Calculated properties

PdTeS [P3m1] / r2SCAN+rVV10 / E_form -0.29 eV atom⁻¹
Ba₃La₉O₁₅N [Pm] / r2SCAN meta-GGA / E_form -3.31 eV atom⁻¹
copper uranium vanadium oxide (CuUVO₆) [P2₁/c] / r2SCAN meta-GGA / E_form -2.48 eV atom⁻¹
Bi₈AuSc₇(BO₃)₁₆ [P1̄] / r2SCANh / E_form -2.51 eV atom⁻¹